Computed values

TlNa2 in No. 191; PET-OMAD-S (machine-learned potential); polycrystalline shear modulus in the Voigt-Reuss-Hill approximation 7.64 GPa; E_VRH 19.87 GPa; C11 31.54 GPa; C12 11.94 GPa; C13 5.71 GPa; C33 39.18 GPa
InGaSbAs in No. 25; DFT (PBE); polycrystalline shear modulus in the Voigt-Reuss-Hill approximation 26.00 GPa; E_VRH 65.59 GPa; Poisson's ratio ν_H in the Hill approximation 0.261; estimated Vickers hardness (empirical correlation) 3.926 GPa; polycrystalline P-wave velocity 3.895 km s⁻¹; transverse sound velocity v_t of the polycrystalline aggregate 2.214 km s⁻¹
Mn2Co2N in No. 123; PET-OMat-S (machine-learned potential); polycrystalline shear modulus in the Voigt-Reuss-Hill approximation 69.21 GPa; E_VRH 178.9 GPa; C11 219.9 GPa; C12 64.11 GPa; C13 102.6 GPa; C33 377.7 GPa
Cu2InAlSe4 in No. 164; DFT (PBEsol); polycrystalline shear modulus in the Voigt-Reuss-Hill approximation 12.09 GPa; E_VRH 33.91 GPa; C11 71.55 GPa; C12 31.19 GPa; C13 42.24 GPa
kappa-Fe3AlC; r2SCAN meta-GGA (remark: doubtful); polycrystalline shear modulus in the Voigt-Reuss-Hill approximation 89.66 GPa; E_VRH 229.8 GPa; C11 355.0 GPa; C12 85.48 GPa; C44 67.87 GPa; Poisson's ratio ν_H in the Hill approximation 0.282
Mn2ZnHgSb4 in No. 164; MACE-MPA-0 (machine-learned potential) (remark: not the ground state); polycrystalline shear modulus in the Voigt-Reuss-Hill approximation 10.80 GPa; E_VRH 29.81 GPa; C11 53.26 GPa; C12 40.40 GPa; C13 28.48 GPa; C33 70.76 GPa
lutetium tantalate in No. 119; MACE-MPA-0 (machine-learned potential); polycrystalline shear modulus in the Voigt-Reuss-Hill approximation 48.63 GPa; E_VRH 133.2 GPa; C11 327.0 GPa; C12 96.86 GPa; C13 124.4 GPa; C33 207.2 GPa
alpha-aluminium oxide in No. 167; rigid-ion Morse (force field); polycrystalline shear modulus in the Voigt-Reuss-Hill approximation 134.8 GPa; E_VRH 347.6 GPa; C11 488.4 GPa; C12 197.2 GPa; C13 150.2 GPa; C33 501.9 GPa [experiment: shear modulus 152 GPa (α, 99.5% purity commercial ceramic), Young's modulus 386 GPa (sapphire), C11 497.2 GPa (trigonal (rhombohedral), single crystal), C12 164 GPa (trigonal, single crystal, 298 K, adiabatic), C13 114 GPa (sapphire, single crystal), C33 502 GPa (corundum, single crystal, adiabatic)]
BaPbHf2O6 in Pmm2; DFT (PBEsol); polycrystalline shear modulus in the Voigt-Reuss-Hill approximation 85.13 GPa; E_VRH 217.1 GPa; Poisson's ratio ν_H in the Hill approximation 0.275; polycrystalline P-wave velocity 5.418 km s⁻¹; transverse sound velocity v_t of the polycrystalline aggregate 3.017 km s⁻¹
HfSi2CGe2 in No. 44; PET-OMat-S (machine-learned potential); polycrystalline shear modulus in the Voigt-Reuss-Hill approximation 31.19 GPa; E_VRH 84.15 GPa
LiCuAl2 in No. 164; PET-MAD-S 1.6 (machine-learned potential); polycrystalline shear modulus in the Voigt-Reuss-Hill approximation 30.26 GPa; E_VRH 71.25 GPa; C11 142.6 GPa; C12 -3.36 GPa; C13 -1.31 GPa; C33 73.33 GPa
cubic perovskite lead hafnate; MACE-MPA-0 (machine-learned potential); polycrystalline shear modulus in the Voigt-Reuss-Hill approximation 86.55 GPa; E_VRH 222.4 GPa; C11 318.5 GPa; C12 99.32 GPa; C44 73.87 GPa
InGaSb2 in P3m1; DFT (PBE) (remark: doubtful); polycrystalline shear modulus in the Voigt-Reuss-Hill approximation 19.60 GPa; E_VRH 50.48 GPa; C11 65.36 GPa; C12 32.78 GPa; C13 18.61 GPa; C33 86.79 GPa
In3As2Sb in No. 119; DFT (PBEsol); polycrystalline shear modulus in the Voigt-Reuss-Hill approximation 23.38 GPa; E_VRH 60.83 GPa; C11 87.30 GPa; C12 25.50 GPa; C13 40.32 GPa; C33 70.87 GPa
RuFeSi4 in No. 166; PET-OMat-S (machine-learned potential); polycrystalline shear modulus in the Voigt-Reuss-Hill approximation 38.40 GPa; E_VRH 107.2 GPa; C11 204.3 GPa; C12 139.7 GPa; C13 157.9 GPa; C33 243.2 GPa
In3GaAl2As6 in No. 156; PET-OMAD-S (machine-learned potential); polycrystalline shear modulus in the Voigt-Reuss-Hill approximation 28.83 GPa; E_VRH 74.41 GPa; C11 103.1 GPa; C12 40.04 GPa; C13 33.18 GPa; C33 113.4 GPa